Compound & Symmetry & Case & Functional & Remark & Result \\
\hline
dissociation of adsorbed ZrI3 into ZrI2* and I* on Al-terminated ZrAl3(110) (D0₂₃ structure) & - & - & rev-vdW-DF2 & - & Zr-I distance in the transition state (breaking bond) 3.63 Å; magnitude of the transition state's imaginary frequency (rigid slab) 22 cm-1; net Bader charge on the adsorbate in the transition state -0.83 e; zero-point correction to the forward barrier 0.00 eV \\
K on Zr's site in amorphous ZrB2 & - & mean over sites & PBEsol on r2SCAN geometries & not checked against measurements; a learned potential made the glass & substitution energy (against bulk K and bulk Zr) 5.15 eV \\
bare NiSi(010), in the setting Pnma, whose b is the shortest axis & - & intact adsorbed pyrrole, coverage 0.89 per nm² & r2SCAN on r2SCAN+rVV10 geometries & the thin slab distorts; the surface is metastable, as it has a lower form & work function with the adsorbate 3.67 eV \\
amorphous GeSe2 network & - & reaction Ge-Se + HF → Ge-F + H-Se of one molecule with one Ge-Se bond, one bond chosen as representative, 2.38 Å long, coordination 4 Se at the attacked Ge and 2 Ge at the leaving Se, angle at that Se 80° & transition-state theory on r2SCAN+rVV10 & not checked against measurements; a learned potential made the glass; no tunnelling or back reaction & log10 of the prefactor in s⁻¹ (including the zero-point term, 900 °C) 12.6 \\
adsorbate-free Cu(100) surface & - & ordered monolayer of the carboxylic acid C12H25NO2 (R-COOH → RCOO* + ½ H2, R = 11-aminoundecyl), 3.94 molecules per square nanometre, with 1 in the computational cell & rev-vdW-DF2 & this kind of calculation missed its lab check & monolayer thickness (from the uncoated surface's top atom to the molecules', not counting H) 12.5 Å \\
OH-covered a-InGaZnO4 with 6.9 OH nm⁻² & - & reaction O-MoF5* + H2O → O-MoF4(OH)* + HF (co-reactant's ligand exchange; following O-H* + MoF6 → O-MoF5* + HF; the grafted Mo is bonded to one O and one OH of the surface), cell cross-section 1.16 nm² parallel to the surface & HSE06-D3(BJ)//r2SCAN+rVV10 & r2SCAN+rVV10 missed its lab check on barriers; a higher saddle may lie on the way; one patch of a glass that a learned potential made; the saddle may be that of another motion & activation barrier (from the adsorbed state) 0.46 eV; transition-state energy (relative to the separated reactants) -0.39 eV; reverse barrier (from the adsorbed products) 0.43 eV; overall barrier (largest rise from any state to a later one, desorption included) 0.79 eV \\
gas-phase dissociative ionization e⁻ + MoOCl(NEtMe) → MoCl(NEtMe)⁺ (rearranged) + O + 2 e⁻ & - & - & CCSD(T)//ωB97X-D3(BJ) & not checked against measurements; some of this molecule's thresholds have a large triples correction; a ground state's spin is unsure & thermochemical threshold energy at 0 K 13.33 eV \\
VSi2 & P6222 & free-standing 1.17 nm diameter [2-1-10] nanowire, 39 atoms per repeat, as V13Si26, 300 K, current along the wire & RPBE on rescaled r2SCAN geometries & not checked against measurements; partly reconstructed from the ideal cut & ballistic conductance 3.37 G₀; ballistic conductance per cross-sectional area 0.237 ×10¹⁵ S/m²; ratio to the bulk's ballistic conductance per area 0.570; ratio to the bulk's conductivity (at the same constant relaxation time) 0.518; share of the ballistic conductance in the majority spin channel 44 % \\
Ni(CH2CHCH2)2 adsorbed on the mixed aluminum/nickel-terminated (110) face of NiAl already covered with 5.3 C2H5 species per square nanometer & - & 0.94 nm² of surface per periodic cell & r2SCAN+rVV10//rev-vdW-DF2 & the same calculation in rev-vdW-DF2 missed its lab check on clean surfaces; the layer has a lower arrangement that the search missed; it binds differently on the clean surface & change in adsorption energy from the clean surface (positive if weaker) 0.48 eV \\
tantalum mononitride & No. 189 & Ga diffusion by exchange with a vacancy, substitutional on the Ta site, paired with V_Ta & optB86b-vdW on r2SCAN geometries & not checked against measurements; activation energies built on it missed their lab check & migration barrier (within the (001) plane) 4.37 eV; upper bound on the migration barrier (in all three dimensions) 5.23 eV; top of the highest hop in which the guest moves (above the lowest guest-vacancy pair) 3.93 eV \\
dried amorphous SiO2 surface with strained, exposed Si and a free OH density of 1.4 nm⁻² & - & Mg atom (bonded to 6 C, and to O of the surface) of intact adsorbed MgCp2, surface concentration Γ = 0.69 nm⁻² & HSE06 ΔSCF on r2SCAN+rVV10 geometries & not checked against measurements; one small patch, and a learned potential made the glass; the surface is metastable, as it has a lower form; partly dissociated, with a bond stretched by over 18%; at best metastable, as a reacted form is lower & core-level Mg 2p3/2 binding-energy shift (relative to Mg bonded to 10 C in gaseous MgCp2) 0.71 eV \\
amorphous InGaO_x (In/Ga = 3/1) & - & Ga atom (bonded to 6 O; 3.85 Å from the defect) at interstitial H (charge -1; as H on metal; nearest metals In at 1.8 Å, In at 2.1 Å, In at 2.3 Å, In at 2.8 Å and In at 3.5 Å) & r2SCAN & not checked against measurements; a learned potential made the glass; usually not the lowest form at this charge; without the cell's charged background, about 0.2 eV higher per unit of positive charge; with the core hole its sign may differ & initial-state Ga 1s binding-energy shift (relative to its element's mean in the defect-free film) -0.08 eV; initial-state Ga 1s binding-energy shift (relative to the same atom without the defect) 0.01 eV \\
amorphous In-Ga-Zn oxide (In:Ga:Zn = 1:3:2) & - & In atom (bonded to 5 O; to 6 O without the defect; 3.11 Å from the defect) at interstitial H (charge +1; as a hydroxyl; nearest metals Ga at 2.4 Å, Ga at 2.5 Å, Ga at 2.5 Å, Zn at 2.6 Å and In at 3.1 Å) & r2SCAN & such values missed their lab check, which had only other elements; a learned potential made the glass & quadrupole coupling C_Q of ¹¹⁵In -359 MHz; field-gradient asymmetry η 0.70 \\
vapor-phase protonolysis of Ir(acac)(cod) with HCOOH, yielding Ir(HCOO)(cod) + 4-hydroxypent-3-en-2-one & - & Hacac: acetylacetone (enol), acac: acetylacetonate, cod: 1,5-cyclooctadiene & transition-state theory with Eckart tunneling on ωB97M-V//ωB97X-D3(BJ) & this method missed its lab check on rates & log10 of the reaction probability per collision (100 °C, high-pressure limit) -6.2; log10 of the reaction probability per collision (200 °C, high-pressure limit) -5.6; log10 of the reaction probability per collision (300 °C, high-pressure limit) -5.6; log10 of the reaction probability per collision (400 °C, high-pressure limit) -5.6 \\
HfCl4(g)/Si3H8(g) process that deposits one formula unit of solid HfSi and evolves 2 SiCl2(g) and 4 H2(g) & - & - & optB88-vdW//rev-vdW-DF2 & this method missed its lab check, putting depositions too far uphill & electronic reaction energy 3.50 eV; reaction free energy with each gas at 1 bar (200 °C) 1.09 eV; reaction free energy with each gas at 1 bar (300 °C) 0.64 eV; reaction free energy with each gas at 1 bar (400 °C) 0.19 eV \\
parallel-plate capacitor of wurtzite-type Al0.67Sc0.33N(0001) with both Mo(110) plates grounded & - & 8 cation planes thick, ordered alloy with zigzag chains of the rarer cation, bcc Mo strained to fit the film, abrupt single-domain model, with Ta in place of the metal of the electrode's first plane at its top interface, polarized away from the top interface & RPBE on r2SCAN+rVV10 geometries & not checked against measurements & shift of the top interface's electron barrier from the unmodified interface's -0.27 eV \\